## polar orthorhombic (Pca21) ZrO2 with La on 3.12% of the cation sites and Nb on 3.12% of the cation sites, stress-free, one quasi-random Zr30LaNbO64 cell
HSE06 results
remark: not checked against measurements
calculated band gap (counting any defect levels): 4.77 eV

## rutile cell of 8 TiO2 formula units with substitution of 1 Sr for Ti and 2 F for O, lowest arrangement found, stress-free, space group Imm2
LDA results
remark: not checked against measurements
calculated band gap: 2.61 eV

## adsorption system of O3 on hydroxylated Al2O3(0001) (α phase), 15.3 bridging OH nm^-2, coverage 0.73 per nm², intact
r²SCAN+rVV10 results
remark: the gap nearly closes, so it's sensitive to the cell and method
deformation energy of the surface: 0.02 eV
deformation energy of the adsorbate: 0.01 eV
interaction energy of the deformed adsorbate and surface: -0.49 eV
nonlocal dispersion term of the adsorption energy: -0.15 eV
zero-point energy change on adsorption: 0.03 eV
highest harmonic wavenumber of the adsorbate: 1174 cm-1

## β-Si3N4(0001) with 6.0 F and 6.0 NH per nm²
PBEsol ΔSCF on r²SCAN+rVV10 geometries results
remark: its lab check passed, but had no case like this
core-level Si 2p3/2 binding energy (interior line, about 4 Å deep, from the vacuum level, calibrated to one measured line): 106.63 eV
core-level N 1s binding energy (interior line, about 4 Å deep, from the vacuum level, calibrated to one measured line): 402.81 eV

## Ga2O3 in the amorphous phase, O atom (bonded to 3 Ga; 2.77 Å from the defect) (the higher in coupling of 2 such) at an O vacancy holding one H (charge +1; as H on metal; the missing O was bonded to 4 Ga; nearest metals Ga at 1.8 Å, Ga at 2.1 Å, Ga at 2.2 Å, Ga at 2.3 Å and Ga at 3.4 Å)
HSE06 on r²SCAN geometries results
remark: such values missed their lab check; a learned potential made the glass
quadrupole coupling C_Q of ¹⁷O: 5.63 MHz

## amorphous oxide of In and Ga in the atomic ratio 2:1, O atom (bonded to 2 In and 1 Ga; 2.80 Å from the defect) at interstitial H (charge -1; as H on metal; nearest metals In at 1.9 Å, In at 1.9 Å, In at 2.8 Å, In at 3.0 Å and In at 3.3 Å)
LAK on r²SCAN geometries results
remark: such values missed their lab check; a learned potential made the glass; usually not the lowest form at this charge; includes a lasting rearrangement of the glass
quadrupole coupling C_Q of ¹⁷O: 3.28 MHz

## wurtzite polymorph of Ga0.75Sc0.25N with 2.08 vacancies per 100 cation sites charge-balanced by 2.08 vacancies per 100 N sites, stress-free, one quasi-random Ga35Sc12N47 cell, single domain
PBEsol results
remark: not checked against measurements
elastic constant C11: 257 GPa
elastic constant C12: 122 GPa
elastic constant C13: 99 GPa
elastic constant C33: 240 GPa
elastic constant C44: 67 GPa

## tetragonal (P42/nmc) Hf0.5Zr0.5O2 with La on 6.25% of the cation sites, Ce on 3.12% of the cation sites and compensating vacancies on 1.56% of the O sites, stress-free, one quasi-random Zr15Hf14La2CeO63 cell
r²SCAN+rVV10 results
remark: not checked against measurements
shortest edge of the pseudocubic cell: 5.117 Å
middle edge of the pseudocubic cell: 5.131 Å
longest edge of the pseudocubic cell: 5.192 Å